{"formula": "VBa₃O₆", "sg": "Cmc2₁", "case": "point defect Cs_{Ba} (7-fold site), 8.33% Cs", "xc": "DFT-r2SCAN", "remark": "doubtful: the cells may differ in a second way, such as a distortion that only some of them made, so their differences needn't come from the stated change", "net spin magnetic moment per cell [μB]": 5}
{"formula": "SnNaF₂Cl", "sg": "P2₁/m", "case": "neutral point defect V_{Cl}, 30-atom cell", "xc": "optPBE-vdW", "net spin magnetic moment per cell [μB]": 1.001, "maximum atom-resolved spin moment [μB]": 0.300}
{"formula": "UCs₂O₂Cl₄", "sg": "C2/m", "case": "neutral point defect V_{Cl}, 36-atom cell", "xc": "r2SCAN50", "net spin magnetic moment per cell [μB]": 1}
{"formula": "ZnMgSiO₄", "sg": "C2/m", "case": "neutral point defect V_{Si}, 28-atom cell", "xc": "rMS-RPBEl", "net spin magnetic moment per cell [μB]": 4, "maximum atom-resolved spin moment [μB]": 0.721}
{"formula": "Cr₅CsSe₈", "sg": "C2/m", "case": "neutral point defect V_{Se} (site 4 of 4), 28-atom cell", "xc": "DFT-PBEsol", "remark": "doubtful: it relaxed to a cell whose proportions differ from the given one's by over 8%", "net spin magnetic moment per cell [μB]": 32, "maximum atom-resolved spin moment [μB]": 3.339}
{"formula": "TiMnIrGe", "sg": "F-43m", "case": "neutral Ge-on-Ir antisite, 32-atom cell", "xc": "DFT-PBEsol", "net spin magnetic moment per cell [μB]": 0.926, "maximum atom-resolved spin moment [μB]": 0.166}
{"formula": "MgC₂", "sg": "P4₂/mnm", "case": "point defect Br_{Mg}, 1 in 16", "xc": "GAM", "net spin magnetic moment per cell [μB]": 1, "maximum atom-resolved spin moment [μB]": 0.311}
{"formula": "In₄NAs₃", "sg": "P2₁", "case": "point defect Fe_{In} (site 2 of 4), 1 in 16", "xc": "r2SCAN+rVV10", "remark": "doubtful: the moment doesn't fit the electron count, so bands are partly filled on this k-mesh", "net spin magnetic moment per cell [μB]": 3.149, "maximum atom-resolved spin moment [μB]": 3.080}